First-principles data

HSE06@PBE run on trigonal Mg2ZnO3 (space group P-3m1), uniaxial ε_[0001] = +2%, ε_⊥ = 0 finished: calculated minimum direct energy gap = 4.584 eV